First-principles data

Task: estimate the DFT-HSE06 result for Ca2Cu2Sn (C2/c).
Answer: DOS within ~0.4 eV of E_F 0.261 states/eV per atom

Q: What does DFT-PBEsol give for a neutral missing Pt atom in BaPtSi3 (I4mm) (vs. pure elements, 25 atoms/cell)?
A: The defect formation enthalpy ΔH_f is 3.46 eV.

Task: estimate the r2SCAN+rVV10 result for Mg-site Ga in MgNi2O4 (I4_1/amd) (1-in-4 replacement).
Answer: total magnetization of the cell 9 μ_B and largest local spin magnetic moment μ_spin 1.076 μ_B

Q: What does vdW-DF2 give for In-site Ga in Th2Pd2In (P4/mbm) (1-in-6 replacement) (remark: doubtful: it includes the strain energy of another functional's geometry)?
A: The substitution energy is 0.08 eV.

Task: estimate the DFT-PBEsol result for TiMo5IrAg (Pmm2).
Answer: DOS within ~0.4 eV of E_F 0.992 states/eV per atom

Task: estimate the revPBE0 result for neutral antisite Ti on the Ca sublattice in Ca6TiO8 (Fm-3m) (supercell size: 30 atoms).
Answer: total magnetization of the cell 2 μ_B and largest local spin magnetic moment μ_spin 0.918 μ_B

Task: estimate the DFT-PBEsol result for Ba2PtAs2 (C2/m) (remark: without LO-TO splitting).
Answer: highest phonon wavenumber at q = 0 (without LO–TO splitting) 208 1/cm

Task: estimate the DFT-HSE06 result for Li at a substitutional site in rhombohedral graphite (carbon) (R-3m) (1-in-64 replacement) (remark: doubtful: it includes the strain energy of another functional's geometry).
Answer: substitution energy 6.89 eV

Task: estimate the DFT-HSE06 result for Cd4Hg2S3Se3 (Pmm2).
Answer: theoretical widest gap in the density of states around E_F 1.111 eV and theoretical electronic gap between occupied and empty levels 1.111 eV

Task: estimate the DFT-PBEsol result for the (100) facet of CrAsTe (Pca2_1) (slab thickness = 9.4 Å).
Answer: electron affinity 4.73 eV

Q: What does DFT-PBEsol give for neutral interstitial Se in SrYAgSe3 (C2/m) (vs. pure elements, 36 atoms/cell)?
A: The defect formation enthalpy ΔH_f is 0.22 eV.

Task: estimate the r2SCAN+D3(BJ) result for the (001) surface of CuZn2P2O8 (P-1) (18.4 Å film).
Answer: ionization potential (IP) 7.54 eV

Q: What does DFT-r2SCAN give for a neutral missing Bi atom (site 2 of 3) in PbBi3Fe3TiO12 (P1) (supercell size: 40 atoms) (remark: not the ground state)?
A: The total magnetization of the cell is 27 μ_B and the largest local spin magnetic moment μ_spin is 3.797 μ_B.

Q: What does DFT-HSE06 give for NaTl2MnCl6 (I4/m)?
A: The theoretical electronic gap between occupied and empty levels is 1.878 eV and the largest local spin magnetic moment μ_spin is 3.829 μ_B.

Task: estimate the HISS result for the (010) facet of AuGaS2 (Cc) (slab thickness = 8.4 Å).
Answer: electron affinity 3.70 eV

Q: What does DFT-HSE06 give for GaPbIO6 (P312)?
A: The E_form is -0.96 eV atom⁻¹.